ωB97X-D3(BJ) gives gaseous TaCl4(hfac)⁻ (doublet, anion of: tetrachloro(hexafluoroacetylacetonato)tantalum) a shortest Ta-Cl distance (center to ligand) of 2.347 Å, a longest Ta-Cl distance (center to ligand) of 2.374 Å, a Ta-O distance (center to ligand) of 1.970 Å, a smallest Cl-Ta-Cl angle of 91 degrees, a largest Cl-Ta-Cl angle of 177 degrees and a smallest Cl-Ta-O angle of 89 degrees.